Calculated properties

With MACE-MPA-0+D3(BJ) (machine-learned potential), we obtain for rhombohedral bismuth selenide a ΔHf of -0.4 eV atom⁻¹. As measured, it has a formation enthalpy of -140.2 kJ/mol, or -0.2906 eV/atom.
Calculations on CdMg₃O₄ (P-43m) with PBE+D3(BJ) yield a mh* (harmonic average over directions) of 1.488 m₀, a Hill-averaged shear modulus GH of 36.63 GPa, an isotropic Young's modulus in the Voigt–Reuss–Hill (VRH) scheme of 99.40 GPa, a maximum phonon frequency at Γ (simulation cell) of 525.0 1/cm, an excess enthalpy over a mechanical mixture of F-43m CdO and F-43m MgO of 7.805 meV per atom and a VRH Poisson's ratio of 0.357.
Calculations on Co₄AgCuNa₂O₈ (P-1) with PET-OMAD-S (machine-learned potential) yield a bulk modulus K of 131 GPa.
Calculations on InMg₅(10-10) surface (P-62m) (4.8 Å thin film) with r2SCAN meta-GGA (remark: doubtful) yield a density of states within about 0.2 eV of the Fermi energy of 0.635 states/eV per atom.
Calculations on ZnMgO₂(11-20) surface (P3m1) (9.9 Å thin film) with revPBE yield an ionization potential of 5.6 eV.
Calculations on InY₃O₆ (Pc) with r2SCAN meta-GGA yield an effective mass of electrons of 0.46 m₀.
With SevenNet-0+D3(BJ) (machine-learned potential), we obtain for a Cl-for-Se substitution (Cl_Se) in HfSSe (P3m1) (1 in every 9 substituted) an energy of substitution of -0.9 eV.
With PET-MAD-S 1.6 (machine-learned potential), we obtain for KRbMg4As2S2 (C222) a maximum phonon frequency at Γ (simulation cell) of 406.5 1/cm and an excess enthalpy over a mechanical mixture of I-4m2 RbMg₂AsS and I-4m2 KMg₂AsS of 1.984 meV per atom.